{"formula": "Nb diffusion along the Σ17 (530)[001] symmetric tilt grain boundary in bcc Mo", "xc": "RPBE", "remark": "the same calculation in r2SCAN missed its lab check; may depend on the cell's width", "Nb interstitial(cy) migration barrier along [3-50] [eV]": 1.91}